Computed values

HSE06 hybrid DFT run on wurtzite GaN, Na atom occupying a Ga lattice site, charge 0, spin 1, about Cs symmetry, nucleus: Ga with 4 N at 1.93 to 1.96 Å, 1.96 Å from the atom with the most spin, mean of 2 alike finished: ⁶⁹Ga quadrupolar coupling constant CQ = 16.3 MHz, η = 0.17, atomic spin population (Voronoi partitioning) = -0.004 electrons, s-orbital spin population in the atom's PAW sphere = -0.005 electrons, Np↑ − Np↓ in the atom's PAW sphere = -0.011 electrons, Nd↑ − Nd↓ in the atom's PAW sphere = 0.010 electrons